DFT results

Q: What does scalar-relativistic r²SCAN give for a free pair of neutral hydrogen and oxygen atoms (lowest state found, E(AB) − E(A) − E(B)) (remark: not checked against measurements)?
A: The interaction energy (0.6 Å apart) is 4.583 eV, the interaction energy (0.7 Å apart) is -1.050 eV and the interaction energy (0.8 Å apart) is -3.588 eV.

Task: estimate the scalar-relativistic Hartree-Fock result for an isolated pair of neutral Rb atoms (lowest electronic state found, relative to the separate atoms) (remark: not checked against measurements).
Answer: interaction energy (0.3 Å apart) 8720.6 eV, interaction energy (0.35 Å apart) 5889.4 eV, interaction energy (0.4 Å apart) 4083.2 eV, interaction energy (0.45 Å apart) 2955.9 eV, interaction energy (0.5 Å apart) 2212.2 eV and interaction energy (0.6 Å apart) 1190.3 eV

Task: estimate the scalar-relativistic MP2 result for a free pair of neutral titanium and cobalt atoms (lowest state found, E(AB) − E(A) − E(B)) (remark: not checked against measurements).
Answer: interaction energy (0.25 Å apart) 6708.9 eV, interaction energy (0.3 Å apart) 4292.5 eV, interaction energy (0.35 Å apart) 2888.5 eV, interaction energy (0.4 Å apart) 2038.5 eV, interaction energy (0.45 Å apart) 1486.2 eV and interaction energy (0.5 Å apart) 1065.2 eV

Task: estimate the scalar-relativistic PBE0 result for an isolated pair of neutral F and Cd atoms (lowest electronic state found, relative to the separate atoms) (remark: not checked against measurements).
Answer: interaction energy (1.1 Å apart) 41.11 eV, interaction energy (1.2 Å apart) 24.29 eV, interaction energy (1.3 Å apart) 13.50 eV, interaction energy (1.4 Å apart) 6.713 eV, interaction energy (1.5 Å apart) 2.531 eV and interaction energy (1.6 Å apart) 0.030 eV